the reaction Si3H8* → SiH3SiHSiH3* + H* on Ni-terminated δ-Ni2Si(100) (axes b < a < c) precovered with 2.9 PF3 per nm², 1.05 nm² cell
functional: harmonic transition-state theory on rev-vdW-DF2
remark: this method missed its lab check on clean surfaces' barriers; the layer rearranges into a higher form than its reference, and a lower one may exist
log10 γ (reaction probability per gas-phase collision with the surface, no blocking by the layer, 300 °C): 0.0

clean monoclinic ZrO₂(001), ordered monolayer of the thiol C4H10S (R-SH → RS* + H*, R = butyl, H* on a surface anion), 2.48 molecules/nm², 2 per cell
functional: r²SCAN+rVV10 on rev-vdW-DF2 geometries
remark: not checked against measurements; the surface may rebuild to a lower form
average reaction energy per adsorbate (uncoated surface and gas as reference, negative = favourable): -2.04 eV

gaseous GeOF2, name: difluorooxogermanium
functional: binary-encounter-Bethe (BEB) theory on G0W0 levels//ωB97X-D3(BJ)
remark: not checked against measurements
electron-impact TICS at 200 eV: 5.79 Å²
electron-impact TICS at 500 eV: 3.72 Å²
electron-impact TICS at 1000 eV: 2.34 Å²

w-aluminium nitride, hafnium dopant on an aluminum site paired with a hydrogen interstitial, defect charge -1, C1 point symmetry
functional: PBEsol at r²SCAN's lattice
mean separation of the defect's hydrogen atom from 2 neighbouring aluminum atoms: 1.811 Å